DFT results

[r2SCAN+rVV10] 5-layer stack of WS2 in AbA BcB CaC AcA CbC stacking, stacking written from the bottom layer up, anion sites capitalized: lattice constant (fixed at the lone layer's) = 3.173 Å
[r2SCAN+rVV10] parallel-aligned 2L InSe under interlayer sliding from AbbA-BccB to AbbA-CaaC stacking, εxx = εyy = +4%, atomic planes listed from the bottom, A/B/C for anions and a/b/c for cations (remark: not checked against measurements): lattice constant (fixed at the lone layer's with this strain) = 4.165 Å, change in the electrostatic potential step (vacuum above minus below) = -56.4 mV, switchable 2D polarization (half the magnitude of the change in the vertical dipole per area) = 0.250 pC/m, interlayer binding energy = 14.91 meV/Å², sliding barrier = 25.70 meV per unit cell, sliding barrier per area = 1.710 meV/Å²
[optB86b-vdW] 5-layer stack of BN in Ab Bc Ab Bc Ab stacking, stacking written from the bottom layer up, anion sites capitalized (remark: not checked against measurements): lattice constant (fixed at the lone layer's) = 2.510 Å, interlayer binding energy (per interface) = 25.54 meV/Å², electrostatic potential step (vacuum above minus below) = 0.0 mV, out-of-plane 2D polarization (positive upward) = 0.000 pC/m
[r2SCAN+rVV10] Ga2Se3 monolayer in the α-In2Se3 structural family, εxx = εyy = -4%, geometry optimized from a polar structure, bottom metal CN = 4, top metal CN = 6 (remark: not checked against measurements): lattice constant = 3.625 Å, thickness between its outer atomic planes = 6.43 Å, height of the middle anion above the metals' mean = 0.344 Å, out-of-plane 2D polarization (positive upward) = -12.19 pC/m, electrostatic potential step (vacuum above minus below) = -1.376 V, mean in-plane 2D stress (positive if tensile) = -6.68 N/m
[rev-vdW-DF2] 4-layer stack of H-MoTe2 in AbA BcB CbC BaB stacking, stacking written from the bottom layer up, anion sites capitalized (remark: not checked against measurements): lattice constant (fixed at the lone layer's) = 3.523 Å, interlayer binding energy (per interface) = 23.20 meV/Å², electrostatic potential step (vacuum above minus below) = -116.6 mV, out-of-plane 2D polarization (positive upward) = -1.032 pC/m
[r2SCAN+rVV10] a 3-layer stack of WSi2N4 in AbBcBbA CaAbAaC AbBcBbA stacking, sites lettered from the bottom, anions in capitals: lattice constant (fixed at the lone layer's) = 2.895 Å
[optB86b-vdW] 180°-twisted (antiparallel) ZrSe2 bilayer whose stacking slides from AbC AcB to AbC BaC, εxx = εyy = -2%, atomic planes listed from the bottom, A/B/C for anions and a/b/c for cations (remark: not checked against measurements): lattice constant (fixed at the lone layer's with this strain) = 3.688 Å, 2D elastic constant C11 of one layer = 76.1 N/m, 2D elastic constant C12 of one layer = 17.3 N/m
[rev-vdW-DF2] an antiparallel bilayer of MoS2 sliding from AbA BaB to AbA CbC stacking, sites lettered from the bottom, anions in capitals (remark: not checked against measurements): lattice constant (fixed at the lone layer's) = 3.163 Å
[r2SCAN+rVV10] 180°-twisted (antiparallel) HfSe2 bilayer whose stacking slides from AbC AcB to AbC BaC, εxx = εyy = -2%, atomic planes listed from the bottom, A/B/C for anions and a/b/c for cations (remark: not checked against measurements): lattice constant (fixed at the lone layer's with this strain) = 3.673 Å, change in the electrostatic potential step (vacuum above minus below) = -142.1 mV, switchable 2D polarization (half the magnitude of the change in the vertical dipole per area) = 0.629 pC/m, interlayer binding energy = 17.39 meV/Å², sliding barrier = 12.56 meV per unit cell, sliding barrier per area = 1.075 meV/Å²
[r2SCAN+rVV10] parallel-stacked bilayer WSe2 along the AbA BcB → AbA CaC sliding path, out-of-plane pressure of 0.5 GPa, stacking labeled bottom to top, anions in uppercase (remark: not checked against measurements): lattice constant (fixed at the lone layer's) = 3.303 Å, change in the electrostatic potential step (vacuum above minus below) = 108.9 mV, switchable 2D polarization (half the magnitude of the change in the vertical dipole per area) = 0.482 pC/m, sliding barrier = 17.53 meV per unit cell, sliding barrier per area = 1.855 meV/Å², peak interlayer shear stress = 489 MPa
[optB86b-vdW] a stack of WS2, MoS2 and WS2 (bottom to top) in AbA BaB AbA stacking, sites lettered from the bottom, anions in capitals, strained to a common lattice (remark: not checked against measurements): lattice constant = 3.166 Å, interlayer binding energy (per interface) = 25.35 meV/Å², electrostatic potential step (vacuum above minus below) = 0.0 mV, out-of-plane 2D polarization (positive upward) = 0.000 pC/m
[LDA] 3-layer stack of GaS in AbbA CaaC AbbA stacking, stacking written from the bottom layer up, anion sites capitalized (remark: not checked against measurements): lattice constant (fixed at the lone layer's) = 3.532 Å, electrostatic potential step (vacuum above minus below) = 0.0 mV, out-of-plane 2D polarization (positive upward) = 0.000 pC/m
[optB86b-vdW] antiparallel PtSe2-on-ZrS2 bilayer along the AbC AcB → AbC BaC sliding path, site letters run upward, cations lowercase and anions uppercase, layers constrained to equal in-plane lattice constants (remark: not checked against measurements): lattice constant = 3.682 Å, change in the electrostatic potential step (vacuum above minus below) = -108.0 mV, switchable 2D polarization (half the magnitude of the change in the vertical dipole per area) = 0.478 pC/m
[r2SCAN+rVV10] 180°-twisted (antiparallel) PtSe2 bilayer whose stacking slides from AbC AcB to AbC BaC, out-of-plane pressure of 4 GPa, stacking labeled bottom to top, anions in uppercase (remark: not checked against measurements): lattice constant (fixed at the lone layer's) = 3.687 Å, change in the electrostatic potential step (vacuum above minus below) = -262.4 mV, switchable 2D polarization (half the magnitude of the change in the vertical dipole per area) = 1.162 pC/m, sliding barrier = 61.02 meV per unit cell, sliding barrier per area = 5.183 meV/Å², peak interlayer shear stress = 1212 MPa
[r2SCAN+rVV10] 4-layer stack of GaSe in AbbA BccB CaaC AbbA stacking, stacking written from the bottom layer up, anion sites capitalized: lattice constant (fixed at the lone layer's) = 3.751 Å
[rev-vdW-DF2] bilayer of α-In2Se3-type Ga2S3 (fourfold side down) on α-In2Se3-type Ga2S3 (fourfold side up) sliding from AcBbA BaAcB to AcBbA CbBaC stacking, stacking written from the bottom layer up, anion sites capitalized (remark: not checked against measurements): lattice constant (fixed at the lone layer's) = 3.616 Å
[LDA] 3-layer MoSe2 with AbA BcB CbC stacking, stacking written from the bottom layer up, anion sites capitalized (remark: not checked against measurements): lattice constant (fixed at the lone layer's) = 3.244 Å, electrostatic potential step (vacuum above minus below) = -69.0 mV, out-of-plane 2D polarization (positive upward) = -0.611 pC/m
[r2SCAN+rVV10] CuInP2S6 (monolayer, structure type CuInP2S6), biaxially strained by -1%, optimized starting from a polar structure, up-polarized (remark: not checked against measurements): lattice constant = 6.026 Å, thickness between its outer atomic planes = 3.37 Å, out-of-plane 2D polarization (positive upward) = 4.260 pC/m, electrostatic potential step (vacuum above minus below) = 0.481 V, mean in-plane 2D stress (positive if tensile) = -1.07 N/m
[LDA] bilayer of MoSSe (S-Mo-Se from the bottom) on WSe2 sliding from AbA BcB to AbA CaC stacking, site letters run upward, cations lowercase and anions uppercase, layers constrained to equal in-plane lattice constants (remark: not checked against measurements): lattice constant = 3.216 Å, change in the electrostatic potential step (vacuum above minus below) = 172.8 mV, switchable 2D polarization (half the magnitude of the change in the vertical dipole per area) = 0.765 pC/m, sliding barrier (out of AbA BcB stacking) = 26.64 meV per unit cell, sliding barrier per area (out of AbA BcB stacking) = 2.974 meV/Å², sliding barrier (out of AbA CaC stacking) = 14.83 meV per unit cell
[r2SCAN+rVV10] bilayer of WSSe (Se-W-S from the bottom) on MoSSe (S-Mo-Se from the bottom) sliding from AbA BcB to AbA CaC stacking, site letters run upward, cations lowercase and anions uppercase, layers constrained to equal in-plane lattice constants (remark: not checked against measurements): lattice constant = 3.236 Å, biaxial strain of the MoSSe (S-Mo-Se from the bottom) layer = 0.02 %, magnitude of the electrostatic potential step across a lone MoSSe layer on this lattice = 0.741 V, biaxial strain of the WSSe (Se-W-S from the bottom) layer = -0.02 %, magnitude of the electrostatic potential step across a lone WSSe layer on this lattice = 0.716 V, change in the electrostatic potential step (vacuum above minus below) = 71.5 mV
[LDA] an antiparallel bilayer of SnS2 sliding from AbC AcB to AbC BaC stacking, sites lettered from the bottom, anions in capitals (remark: not checked against measurements): lattice constant (fixed at the lone layer's) = 3.619 Å, change in the electrostatic potential step (vacuum above minus below) = -52.7 mV, switchable 2D polarization (half the magnitude of the change in the vertical dipole per area) = 0.233 pC/m, sliding barrier = 22.12 meV per unit cell, sliding barrier per area = 1.950 meV/Å², peak interlayer shear stress = 478 MPa
[rev-vdW-DF2] a bilayer of GaSe-type In2SSe (Se-In-In-S from the bottom) on InSe sliding from AbbA BccB to AbbA CaaC stacking, sites lettered from the bottom, anions in capitals, strained to a common lattice (remark: not checked against measurements): lattice constant = 3.995 Å, change in the electrostatic potential step (vacuum above minus below) = 27.6 mV, switchable 2D polarization (half the magnitude of the change in the vertical dipole per area) = 0.122 pC/m
[LDA] monolayer α-In2Se3 (tetrahedral side down) sliding over monolayer α-In2Se3 (tetrahedral side up) from the AcBbA BcCaB to the AcBbA CaAbC configuration, stacking written from the bottom layer up, anion sites capitalized (remark: not checked against measurements; a layer's own planes slip at some shifts, so it may keep its form only by symmetry): lattice constant (fixed at the lone layer's) = 3.982 Å, change in the electrostatic potential step (vacuum above minus below) = 27.4 mV, switchable 2D polarization (half the magnitude of the change in the vertical dipole per area) = 0.121 pC/m, peak interlayer shear stress = 342 MPa
[LDA] AbA-CaC-AbA-stacked MoSe2/WSe2/WSe2 heterotrilayer (bottom layer first), site letters run upward, cations lowercase and anions uppercase, layers constrained to equal in-plane lattice constants (remark: not checked against measurements): lattice constant = 3.250 Å, electrostatic potential step (vacuum above minus below) = 47.5 mV, out-of-plane 2D polarization (positive upward) = 0.421 pC/m